model SiOCH: methylated a-SiO$_{2}$, 2.8 Si-CH$_{3}$ nm⁻², 1.4 OH nm⁻², reaction O-H* + SiPh(OMe)3 → O-SiPh(OMe)2* + MeOH (SiPh(OMe)3 = trimethoxy(phenyl)silane), 10 Pa gas pressure, 1.45 nm² cell | transition-state theory on ωB97M-V//r2SCAN+rVV10 (remark: r2SCAN+rVV10 missed its lab check on sticking probabilities; one patch of a glass that a learned potential made; the slab may have a lower form) | Arrhenius activation energy of the reaction from the adsorbed state (250 °C): 1.31 eV | log10 of the rate constant of the reaction from the adsorbed state in s⁻¹ (250 °C): -1.3 | log10 of the reverse rate constant in s⁻¹ (250 °C): -1.4 | log10 of the reaction probability per collision (250 °C): -10.3
bare W(110), reaction [S]* + MoCl5 → Cl* + [S]MoCl4* at a full inhibitor layer of benzenethiol (bound by PhSH → C6H5* + S* + ½ H2; 2.0 per nm²), 1.48 nm² cell, gas at 10 Pa | transition-state theory on rev-vdW-DF2//r2SCAN+rVV10 (remark: not checked against measurements; from a constrained structure, not a true saddle; with estimated vibrations) | Arrhenius activation energy of the reaction from the adsorbed state (400 °C): 0.83 eV | log10 of the rate constant of the reaction from the adsorbed state in s⁻¹ (400 °C): 7.0 | log10 of the reverse rate constant in s⁻¹ (400 °C): 6.6 | log10 of the forward rate per site in s⁻¹, ignoring the reverse reaction (400 °C): 4.1
amorphous Si3N4 with 4.3 NH2 and 4.3 NH per nm², reaction Mo(CO)6 → Mo(CO)5* + CO, 1.16 nm² cell, gas at 10 Pa | transition-state theory on rev-vdW-DF2//r2SCAN+rVV10 (remark: this method missed its lab check on sticking probabilities; its edge-sharing tetrahedra may be unusually reactive; one patch of a glass that a learned potential made; the slab has a lower form) | Arrhenius activation energy of the reaction from the adsorbed state (250 °C): 1.06 eV | log10 of the rate constant of the reaction from the adsorbed state in s⁻¹ (250 °C): 2.4 | log10 of the reverse rate constant in s⁻¹ (250 °C): 3.3 | log10 of the reaction probability per collision (250 °C): -11.5
bare (0001) face of ruthenium, reaction BuCN → C5H8N* + H* (by C-H scission; BuCN = pentanenitrile), 10 Pa gas pressure, 1.01 nm² cell | transition-state theory on optB88-vdW//r2SCAN+rVV10 (remark: r2SCAN+rVV10 missed its lab check on sticking probabilities) | Arrhenius activation energy of the reaction from the adsorbed state (250 °C): 0.73 eV | log10 of the rate constant of the reaction from the adsorbed state in s⁻¹ (250 °C): 5.8 | log10 of the reverse rate constant in s⁻¹ (250 °C): 8.4 | log10 of the reaction probability per collision (250 °C): 0.0
hydroxylated monoclinic ZrO2(-111), with 4.5 bridging OH per nm², reaction [C4H11O3P]* + Ru(tmm)(CO)3 → [C4H11O3P]Ru(tmm)(CO)2* + CO (Ru(tmm)(CO)3 = tricarbonyl(trimethylenemethane)ruthenium) at a full inhibitor layer of butylphosphonic acid (bound by BuPO3H2 + OH* → PC4H10O3* + H2O; 4.5 per nm²), less one molecule per cell,, 1.33 nm² cell, gas at 10 Pa | transition-state theory on HSE06-D3(BJ)//r2SCAN+rVV10 (remark: not checked against measurements; from a constrained structure, not a true saddle; the reference layer relaxed to a lower form; with estimated vibrations) | Arrhenius activation energy of the reaction from the adsorbed state (250 °C): 2.45 eV | log10 of the rate constant of the reaction from the adsorbed state in s⁻¹ (250 °C): -10.4 | log10 of the reverse rate constant in s⁻¹ (250 °C): 6.2 | log10 of the reaction probability per collision (250 °C): -23.5
a-HfO$_{2}$ (6.7 OH/nm²), reaction O-H* + HfCl4 → O-HfCl3* + HCl at a full inhibitor layer of pyrrole (bound by pyrrole + OH* → C4H4N* + H2O; 3.3 per nm²), less one molecule per cell,, 10 Pa gas pressure, 1.19 nm² cell | transition-state theory on HSE06-D3(BJ)//r2SCAN+rVV10 (remark: not checked against measurements; one patch of a glass that a learned potential made; with estimated vibrations) | Arrhenius activation energy of the reaction from the adsorbed state (250 °C): 1.48 eV | log10 of the rate constant of the reaction from the adsorbed state in s⁻¹ (250 °C): -1.1 | log10 of the reverse rate constant in s⁻¹ (250 °C): 10.3 | log10 of the rate constant of desorption of the gaseous product in s⁻¹ (250 °C): 13.0 | log10 of the reaction probability per collision (250 °C): 0.0
bare (111) face of copper, reaction C6H6N* + H2O → aniline + OH* at a full inhibitor layer of aniline (bound by aniline → C6H6N* + ½ H2; 5.4 per nm²), 10 Pa gas pressure, 1.48 nm² cell | transition-state theory on optB88-vdW//r2SCAN+rVV10 (remark: r2SCAN+rVV10 missed its lab check on layers' densities and losses; the reference surface relaxed to a lower form) | Arrhenius activation energy of the reaction from the adsorbed state (250 °C): 0.14 eV | log10 of the rate constant of the reaction from the adsorbed state in s⁻¹ (250 °C): 11.3 | log10 of the reverse rate constant in s⁻¹ (250 °C): 11.9 | log10 of the reaction probability per collision (250 °C): -5.8
TiN (100), bare, reaction Hhfac → hfac* + H* (by O-H scission, with the H going to the surface's N; Hhfac = hexafluoroacetylacetone (enol)), 10 Pa gas pressure, 1.16 nm² cell | transition-state theory on r2SCAN+rVV10 (remark: this method missed its lab check on sticking probabilities) | Arrhenius activation energy of the reaction from the adsorbed state (250 °C): 0.55 eV | log10 of the prefactor of the reaction from the adsorbed state in s⁻¹ (250 °C): 11.9 | log10 of the rate constant of the reaction from the adsorbed state in s⁻¹ (250 °C): 6.6 | log10 of the reverse rate constant in s⁻¹ (250 °C): 10.6 | log10 of the forward rate per site in s⁻¹, ignoring the reverse reaction (250 °C): 4.2
a-Al$_{2}$O$_{3}$ (7.2 OH/nm²), reaction Mo(cht)(CO)3 → Mo(cht)(CO)2* + CO (Mo(cht)(CO)3 = tricarbonyl(cycloheptatriene)molybdenum) at a full inhibitor layer of (dimethylamino)trimethylsilane (bound by SiMe3(NMe2) + H* → SiC3H9* + C2H7N; 2.7 per nm²), less one molecule per cell,, 10 Pa gas pressure, 1.11 nm² cell | transition-state theory on optB88-vdW//r2SCAN+rVV10 (remark: not checked against measurements; an unconfirmed saddle; one patch of a glass that a learned potential made; the slab has a lower form; with estimated vibrations) | Arrhenius activation energy of the reaction from the adsorbed state (250 °C): 1.62 eV | log10 of the rate constant of the reaction from the adsorbed state in s⁻¹ (250 °C): -2.5 | log10 of the reverse rate constant in s⁻¹ (250 °C): 3.5 | log10 of the reaction probability per collision (250 °C): -11.3